r2SCAN meta-GGA run on Y2AlSi2 (space group C2/m), neutral Al vacancy, under +1.5% of biaxial strain in the (001) plane, 35-atom cell, from the pure elements (remark: doubtful: it includes the strain energy of another functional's geometry) finished: E_f = 1.94 eV
r2SCAN+rVV10 run on ferroelectric LiNbO3, (11-20) surface, slab thickness = 10.3 Å finished: ionization potential (IP) = 7.30 eV